Zn substituting for Cu in LuCu2O4 (I41/a) (1 in 8) was studied in BEEF-vdW, where its DOS within ~0.4 eV of EF equals 0.315 states/eV per atom, its spin polarization near EF equals 31.17 %, its total spin magnetic moment of the cell equals 2.89 Bohr magnetons and its largest local spin magnetic moment μ_spin equals 0.358 Bohr magnetons. Al10GaInN10As2 (P1) was studied in PET-OMat-S (machine-learned potential), where its average volume per atom equals 13 Å3/atom. Within r2SCAN meta-GGA, PdCo4 (P-3m1) is found to have a bulk modulus K of 210 GPa. A neutral Te vacancy (site 5 of 8) in Cd3Hg5Te8 (Cm) (32-atom cell) was studied in SCAN0, where its theoretical largest Eg near the Fermi energy equals 1.448 eV and its theoretical HOMO-LUMO gap equals 1.448 eV.